When YMoN3 (Pmc2_1, No. 26) is calculated with PBEsol, the E_f is -0.99 eV atom⁻¹.

When Ti3NbCo4Si4 (Pm, No. 6) is calculated with MACE-MPA-0 (machine-learned potential), the E_f is -0.33 eV atom⁻¹.

We ran r2SCAN on ordered NaLiMg0.5Zn0.5Te2 (Cm, No. 8) and found that its E_f is -1.03 eV atom⁻¹.

We ran PBEsol on AgGaSeS (Pc, No. 7) and found that its E_f is -0.47 eV atom⁻¹.

When WMoCr (P3m1, No. 156) is calculated with HSE06 (remark: doubtful: it includes the strain energy of another functional's geometry), the E_f is 0.37 eV atom⁻¹.

When SrPdP (P6_3/mmc, No. 194) is calculated with r²SCAN+SOC (remark: doubtful: it includes the strain energy of another functional's geometry), the E_f is -1.12 eV atom⁻¹.

We ran LDA on ZrTa2Al4 (I4/mmm, No. 139) (remark: doubtful: it includes the strain energy of another functional's geometry) and found that its E_f is -0.36 eV atom⁻¹.

We ran r2SCAN on ordered PbSnS1.5Te0.5 (P-1, No. 2) and found that its E_f is -0.47 eV atom⁻¹.

When Cs5KS6 (Amm2) is calculated with PBEsol+D3 (remark: doubtful: it includes the strain energy of another functional's geometry), the E_f is -1.08 eV atom⁻¹.

When Ag3Al4 (R-3m, No. 166) is calculated with MACE-MPA-0 (machine-learned potential), the E_f is -0.05 eV atom⁻¹.

When Cd2Ta2O7 (C2/m, No. 12) is calculated with SevenNet-0 (machine-learned potential), the E_f is -2.26 eV atom⁻¹.

When CaAu2AgZn2 (P-3m1) is calculated with SG4 (remark: doubtful: it includes the strain energy of another functional's geometry), the E_f is -0.37 eV atom⁻¹.